{"compound": "germanium monosulfide", "system": "neutral antisite S on the Ge sublattice (S_Ge) in a sheet, in the sulfur-rich limit, using a cell of 32 atoms", "method": "DFT-PBE", "defect formation energy [eV]": 1.15}
{"compound": "Hf2ZrSe6", "space_group": "C2/m, #12", "system": "two-dimensional structure, 2 monolayers", "method": "PBE+D3(BJ)", "ionization potential [eV]": 5.44}
{"compound": "MgCdS2", "system": "(11-20) film, about 8 Å thick ({110} on the underlying cubic axes), with Se for the outermost S", "method": "HSE06@PBE", "calculated band gap [eV]": 2.96}
{"compound": "(100) InTaO2S2 surface", "space_group": "Cmmm, #65", "system": "13.5 Å thick", "method": "DFT-PBE", "remark": "doubtful: the gap is so narrow that the bands may be crossed or inverted", "calculated band gap [eV]": 0.08}
{"compound": "BiVC2", "system": "two-dimensional structure", "method": "optB88-vdW", "remark": "doubtful", "electron affinity χ [eV]": 5.20}
{"compound": "SnSi2", "space_group": "Imma, #74", "method": "PET-OMAD-S (machine-learned potential)", "E_f [eV per atom]": 0.10}
{"compound": "SbInSeTe2", "space_group": "R3m, #160", "method": "PBE+D3(BJ)", "atomic volume [A^3/atom]": 29.1}
{"compound": "ordered CdS0.5Se0.5", "space_group": "Pm, #6", "method": "DFT-PBE", "a-axis lattice constant [Å]": 6.986, "unit-cell edge length b [Å]": 4.287, "lattice parameter c [Å]": 14.87}